When monoclinic GaAuMgSe3 (#8) is calculated with r2SCAN, the V/N is 25 Å³ per atom.

We ran SevenNet-0 (machine-learned potential) on tetragonal SnGaZn2Ba (#107) (remark: doubtful: it relaxed to a cell whose proportions differ from the given one's by over 8%) and found that its V/N is 24 Å³ per atom.